Task: estimate the DD-PBE0 result for interstitial H in a-InGaZnO4 cooled at a rate of 270 K ps⁻¹ (168-atom model no. 1) (remark: a learned potential made the glass; not checked against measurements).
Answer: transition level below conduction band (+1/-1, between each charge's most stable site, counting only the hydride at -1) -0.34 eV and transition level below conduction band (+1/-1, between each charge's most stable site) -0.17 eV